Calculations on Co2Cu2AlIn (P3m1) (1 + 1 superlattice) with SevenNet-0 (machine-learned potential) yield a polycrystalline shear modulus in the Voigt-Reuss-Hill approximation of 41.30 GPa, a Hill-averaged Young's modulus of 112.2 GPa, a C11 of 207.7 GPa, a C12 of 135.4 GPa, a C13 of 73.22 GPa and a C33 of 212.2 GPa.